[r²SCAN-D4//ωB97X-D3(BJ)] gas-phase dissociative ionization e⁻ + CoCp(C2Me2) → Co(C2Me2)⁺ + Cp + 2 e⁻, C2Me2: 2-butyne (remark: not checked against measurements; a ground state's spin is unsure): thermochemical threshold energy at 0 K = 10.09 eV
[PBEsol on r²SCAN geometries] W interstitial in a-Si3N4, E_F at midgap (remark: not checked against measurements; a learned potential made the glass; no lower charge was tried; the guest binds to a flaw of the glass in some cells): most stable charge state = 0.00 e
[PBEsol ΔSCF on r²SCAN+rVV10 geometries] bare θ-TaN(0001), ending in Ta, surface Ta atom (bonded to 3 N and H, and to C of the adsorbate; level with the adsorbate-free surface's top heavy atom; one of 2 alike) beside reacted SiMe3Cl (split into C2H6Si (on Ta), CH3 (on Ta) and Cl (on Ta)), θ = 1.12 nm⁻² (remark: its lab check passed, but had no case like this; the surface is metastable, as it has a lower form; other products may be lower): core-level Ta 4f7/2 binding-energy shift (relative to the substrate's own line) = -0.68 eV
[DFT-r2SCAN] H interstitial in 1:1:1 (In:Sn:Zn) amorphous In-Sn-Zn oxide, q = 0, H–Zn = 1.57 Å, nearest O at 2.34 Å from H (remark: a learned potential made the glass): Bader charge of H = -0.23 e
[DFT-HSE06] HfZrO4 (space group Pc), C on O's site, on the O site with 1 Hf + 2 Zr neighbours at a mean 2.11 Å, net spin 1 μB at charge +1 and 0 μB at charge 0, in a metastable form at charge +1 (remark: one charge is never the lowest (negative U); such values missed their lab check): relaxation energy (charge +1, from the geometry of charge 0) = 1.12 eV, Huang Rhys factor (charge +1, from the geometry of charge 0) = 29, effective phonon energy (charge +1, along the +1/0 configuration coordinate) = 33 meV, relaxation energy (charge 0, from the geometry of charge +1) = 1.05 eV, Huang Rhys factor (charge 0, from the geometry of charge +1) = 28, effective phonon energy (charge 0, along the +1/0 configuration coordinate) = 31 meV
[rev-vdW-DF2 on r²SCAN+rVV10 geometries] ZrSiO4 with an amorphous structure, reaction Si-O + H2 → Si-H + H-O of one molecule with one Si-O bond, for cleavage of one typical Si–O bond of length 1.65 Å, Si center bound to 4 O, departing O bound to 1 Si and 2 Zr, angles at O of 98° and 139° to the bond (remark: barely checked against measurements; a learned potential made the glass; probably about 0.2 eV too low, to judge by coupled cluster on molecules; the search is unsure in glasses with a metal; the attacked bond doesn't fully break): transition-state energy (relative to the free gas and the empty glass) = 2.42 eV
[DFT-HSE06] polar orthorhombic ZrO2 (space group Pca2_1) with 3.12% of the cations replaced by La and 1.56% of the anions replaced by H, at zero stress, single quasirandom Zr31LaO63H supercell without domain walls, tensor axes: 1 long axis, 3 along P (P = 0 in fluorite) (remark: not checked against measurements): elastic constant C44 = 88 GPa, elastic constant C55 = 78 GPa, elastic constant C66 = 116 GPa
[rev-vdW-DF2] the reaction cyclo[C(CH2CH3)CH2CH2CH2CH]* → cyclo[C(CH2CH3)CH2CH2CHCH]* + H* on Rh(100): C-H distance in the transition state (breaking bond) = 1.41 Å, magnitude of the transition state's imaginary frequency (rigid slab) = 642 cm-1, net Bader charge on the adsorbate in the transition state = -0.04 e, zero-point correction to the forward barrier = -0.12 eV
[RPBE//rev-vdW-DF2] O-precovered Mo(110) (10.7 O per nm²) with adsorbed CH3O, 1.12 nm² surface supercell (remark: the same calculation in rev-vdW-DF2 missed its lab check on clean surfaces; the layer rearranges into a lower form than its reference; the layer has a lower arrangement that the search missed): formation energy (against CH4(g), H2O(g) and H2(g)) = 0.32 eV, change in adsorption energy from the clean surface (positive if weaker) = 0.02 eV
[DFT-r2SCAN] glassy Ga2O3, O atom (bonded to 3 Ga; 2.33 Å from the defect) at an O vacancy holding two H (charge 0; as two H on metals; the missing O was bonded to 3 Ga; nearest metals Ga at 1.9 Å, Ga at 2.2 Å, Ga at 2.6 Å, Ga at 2.7 Å and Ga at 2.9 Å) (remark: such values missed their lab check; a learned potential made the glass): quadrupole coupling C_Q of ¹⁷O = 5.01 MHz, field-gradient asymmetry η = 0.47
[TASK on r²SCAN geometries] P63mc phase of GaN incorporating 2.7×10²¹ Pb atoms per cm³ in place of 6.25% of its Ga atoms, periodically repeated neutral dopants, lattice constants fixed at the undoped r2SCAN values, no SOC (remark: not checked against measurements; its carriers are neither clearly free nor bound; the conduction band edge is ill-defined): shift on doping of the lowest level into which the conduction band edge splits (majority spin) = -1.336 eV, spectral weight of the lowest level into which the conduction band edge splits (majority spin) = 50 %, shift on doping of the second-lowest level into which the conduction band edge splits (majority spin) = 0.605 eV, spectral weight of the second-lowest level into which the conduction band edge splits (majority spin) = 48 %
[r²SCAN ΔSCF on r²SCAN+rVV10 geometries] hydroxylated α-Al2O3(0001) surface with 15.3 bridging OH groups per nm², surface O atom (bonded to 2 Al; accepting an H bond from F, accepting an H bond from O; level with the adsorbate-free surface's top heavy atom) beside reacted atomic F (turned into HF (with H from the slab, with no bond to the surface)), θ = 0.73 nm⁻² (remark: its lab check passed, but had no case like this; other products may be lower; less sure, as electrons probably drifted into a level that the hole pulls down; about the mean of a spin-split line): core-level O 1s binding energy (from the vacuum level of the adsorbate-free surface, calibrated to one measured line) = 533.22 eV, core-level O 1s binding-energy shift (relative to the substrate's own line) = -1.02 eV, final-state (screening) part of the O 1s shift (relative to the substrate's own line) = -2.84 eV
[harmonic transition-state theory on rev-vdW-DF2] reaction cyclo[C(CH3)N(CH3)SiHN(CH3)]* → SiHN(C(CH3)(NCH3))(CH3)* on Ni/Si-terminated NiSi(010) (axes b < a < c) (remark: this method missed its lab check on barriers): log10 of the forward rate constant in s⁻¹ (200 °C) = 12.0, log10 of the forward rate constant in s⁻¹ (300 °C) = 12.2, log10 of the forward rate constant in s⁻¹ (400 °C) = 12.4, log10 of the backward rate constant in s⁻¹ (300 °C) = 11.5
[TASK] interfacial N dangling bond backed by two Ga and one Al, with F added, in Si3N4 on the polar faces of Al0.25Ga0.75N, interface 2 (Si3N4 on N-polar Al0.25Ga0.75N(000-1)), 1.0 Å into the Al0.25Ga0.75N (remark: one site in one model; shallow levels aren't counted; a lower structure may be missing; the passivant doesn't stay bonded at the defect; the defect moves or rebonds away from this site; a nearby site is lower; a lower state of another sort isn't counted; its depth differs with its charge): stable charge with the Fermi level at the VBM of Al0.25Ga0.75N = 0.00 e, stable charge with the Fermi level at the CBM of Al0.25Ga0.75N = -2 e
[r²SCAN on HSE06 geometries] h-boron nitride (space group P63/mmc), Si-on-B substitution adjacent to a vacancy on the B sublattice, q=-1, S=1/2, approx. C1, expt. lattice: net spin on all the B atoms = 0.01 electrons, net spin on all the N atoms = 0.99 electrons, net spin on all the Si atoms = 0.00 electrons
[r²SCAN+rVV10] α-cristobalite SiO2(101) with 4.9 single silanols per nm², reaction O-SiH2(NHtBu)* + N2O → O-SiH(NHtBu)(OH)* + N2 (oxidant's insertion; following O-H* + SiH2(NHtBu)2 → O-SiH2(NHtBu)* + tBuNH2; the grafted Si is bonded to one O of the surface), 1.63 nm² cell: Hirshfeld charge of the reacting H atom (at the transition state) = -0.03 e, Hirshfeld charge of the reacting N atom (at the transition state) = 0.14 e, Hirshfeld charge of the reacting O atom (at the transition state) = -0.14 e, highest occupied level of the slab (after the step, with any gaseous product gone, relative to vacuum) = -6.56 eV, lowest unoccupied level of the slab (after the step, with any gaseous product gone, relative to vacuum) = -1.22 eV